{"formula": "HfO2 in the polar orthorhombic (Pca2₁) phase with anion-site N (3.12%) and compensating vacancies on 1.56% of the O sites", "case": "(111) film at 0% biaxial strain, Hf32O61N2 cell, lowest unconstrained path found for polarization reversal in 32 formula units", "xc": "r²SCAN+rVV10", "remark": "not checked against measurements", "ferroelectric switching energy barrier [meV per formula unit]": 54.2}
{"formula": "bare p(2×2)-reconstructed Si0.5Ge0.5(100) with buckled dimers", "case": "etch step (*Ge)2(*SiF)GeF → (*Ge)2GeF2 + *Si (F moving from its neighbour; once the site has reacted with 1 F2), 1.22 nm² cell", "xc": "r²SCAN+rVV10", "remark": "one random arrangement of the alloy", "transition-state shift in the cell's outward dipole moment, referenced to the surface before the step [e Å]": -0.04, "Hirshfeld charge on the reacting Si atom at the transition state [e]": 0.13, "Hirshfeld charge on the reacting Ge atom at the transition state [e]": 0.25, "Hirshfeld charge on the reacting F atom at the transition state [e]": -0.26, "change Δp in the outward component of the cell's electric dipole moment from the starting surface to the final state with products adsorbed [e Å]": -0.06}
{"formula": "bare (100)-oriented TiN surface", "case": "ordered monolayer of the carboxylic acid C7H5F9O2 (R-COOH → RCOO* + ½ H2, R = 1H,1H,2H,2H-perfluorohexyl), 3.74 molecules per nm², 2 per cell", "xc": "optB88-vdW on rev-vdW-DF2 geometries", "remark": "this kind of calculation missed its lab check; such changes were mostly too negative; noisy by about 0.05 eV", "ΔWF upon coating [eV]": 2.21}
{"formula": "Zr-substituted α-Ga2O3 (R-3c) ([Zr] = 1.3×10²¹ cm⁻³, 3.12% of Ga sites)", "case": "periodic array of neutral dopants, at the undoped r2SCAN lattice, no spin-orbit coupling", "xc": "LAK on r²SCAN geometries", "remark": "the same calculation in HSE06 missed its lab check", "optical effective mass m*_opt from rigidly filling the undoped host's conduction band with as many electrons [m₀]": 0.438, "unscreened free-carrier plasma energy from rigid filling of the undoped host's conduction bands to the same electron concentration [eV]": 2.02}
{"formula": "gaseous PtF4", "case": "name: platinum tetrafluoride", "xc": "G0W0@ωB97X-D3(BJ)//ωB97X-D3(BJ)", "remark": "not checked against measurements", "binding energy of occupied level 13 counted down from the HOMO, degenerate levels counted once [eV]": 17.0, "binding energy of occupied level 14 counted down from the HOMO, degenerate levels counted once [eV]": 17.1, "binding energy of occupied level 15 counted down from the HOMO, degenerate levels counted once [eV]": 17.4, "binding energy of occupied level 16 counted down from the HOMO, degenerate levels counted once [eV]": 18.2, "binding energy of occupied level 17 counted down from the HOMO, degenerate levels counted once [eV]": 18.5, "binding energy of occupied level 18 counted down from the HOMO, degenerate levels counted once [eV]": 18.8}
{"formula": "an In dangling bond (backed by two As and one O) with added F near the interface of Al2O3 on In-terminated InAs(001)", "case": "0.5 Å into the InAs from interface 2, the lower cation-terminated (001) face of InAs against Al2O3", "xc": "HSE06", "remark": "one site in one model; a nearby site is lower; a lower state of another sort isn't counted; the site was built around H, so may be tight; a lower structure may be missing; the passivant also bonds to other atoms; includes a wider rearrangement of the stack; not checked against measurements", "passivation reaction energy relative to F2 molecules, with the Fermi level at InAs midgap (negative if exothermic) [eV]": -3.13, "reaction energy of passivation by HF with 1/2 H2 released (negative if exothermic), EF at mid-gap of InAs [eV]": -0.22}
{"formula": "magnesium monoxide (MgO)", "sg": "Fm-3m", "case": "substitutional Sc impurity at the Mg site next to a vacancy on the Mg sublattice (Sc_Mg–V_Mg), in its lowest form at each charge", "xc": "HSEsol", "remark": "not checked against measurements", "relaxation volume in charge state 0 [Å3]": 4.5}
{"formula": "amorphous In-Ga-Zn oxide (In:Ga:Zn = 2:3:1)", "case": "O atom (bonded to 2 Ga and 1 Zn; 3.13 Å from the defect) at interstitial H (charge -1; as a hydroxyl; nearest metals Ga at 2.4 Å, Zn at 2.6 Å, In at 2.8 Å, Ga at 3.0 Å and Ga at 3.1 Å)", "xc": "HSE06 on r²SCAN geometries", "remark": "such values missed their lab check; a learned potential made the glass; metals trap two of the electrons, and in HSE06 such forms are almost never as stable as charge +1; includes a lasting rearrangement of the glass", "¹⁷O QCC (C_Q) [MHz]": 5.19}
{"formula": "(101) surface of α-cristobalite SiO2 with 4.9 Q³ silanols per nm²", "case": "reaction O-AlMeCl* + H → O-AlCl(CH2)* + H2 (hydrogen abstraction by a radical; following O-H* + AlMe2Cl → O-AlMeCl* + CH4; the grafted Al is bonded to one O and one OH of the surface), 1.63 nm² cell", "xc": "HSE06-D3(BJ)//r²SCAN+rVV10", "remark": "not checked against measurements", "forward barrier from the adsorbed state [eV]": 0.27, "energy of the activated complex with the isolated reactants taken as zero [eV]": 0.24, "E(TS) − E(adsorbed products) [eV]": 0.36, "overall barrier Eb (biggest climb from any state to a downstream state, up to and including desorption) [eV]": 0.27}
{"formula": "gaseous ZnMe2(OMe2)", "case": "name: (dimethyl ether)dimethylzinc", "xc": "G0W0@ωB97X-D3(BJ)//ωB97X-D3(BJ)", "remark": "not checked against measurements", "binding energy of occupied level 2 counted down from the HOMO, degenerate levels counted once [eV]": 10.3, "binding energy of occupied level 3 counted down from the HOMO, degenerate levels counted once [eV]": 11.0, "binding energy of occupied level 4 counted down from the HOMO, degenerate levels counted once [eV]": 12.8, "binding energy of occupied level 5 counted down from the HOMO, degenerate levels counted once [eV]": 13.1, "binding energy of occupied level 6 counted down from the HOMO, degenerate levels counted once [eV]": 13.1, "binding energy of occupied level 7 counted down from the HOMO, degenerate levels counted once [eV]": 14.2}
{"formula": "ZnTe", "sg": "F-43m", "case": "Al on Zn's site next to interstitial H, charge 0, C3v symmetry, atom: the defect's Al, with 1 H and 4 Te as neighbours", "xc": "r²SCAN", "largest principal self-force constant with all other atoms frozen [eV/Å²]": 11.1, "intermediate principal value of the onsite force-constant tensor Φii (all other atoms clamped) [eV/Å²]": 9.15, "smallest eigenvalue of the on-site force-constant matrix with all other atoms held fixed [eV/Å²]": 9.14}
{"formula": "amorphous phase of CaMgSi2O6", "case": "one N2 molecule, at one cell's bottleneck, in a ring of 1 Ca, 1 Mg, 4 Si and 6 O atoms, centred 1.71 Å from the nearest atom of the undisturbed glass, closest contact N to Ca 2.47 Å, at the transition state", "xc": "r²SCAN+rVV10", "remark": "a learned potential made the glass; bonds of the glass change", "total Bader charge of the molecule [e]": -0.09, "bond distance within the molecule [Å]": 1.115, "maximum atomic displacement of the glass [Å]": 1.00, "deformation energy of the glass [eV]": 1.45}